Simulation summary

r²SCAN+rVV10 run on TbDyI6 (space group C2) finished: density of states effective mass of holes = 2.5 mₑ, effective density of states in the valence band at 300 K = 9.9e+19 cm⁻³, energy separation between the two highest valence bands = 0.00 eV
r²SCAN+rVV10 run on CoLa₃Te (space group No. 62) finished: worst-axis ρ_0λ = 154 ×10⁻¹⁶ Ω m²